Computed values

PbAl2HfO6 (space group Imm2, No. 44), ε_biax = -2% in the (010) plane / PBE / electron band mass: 1.12 m₀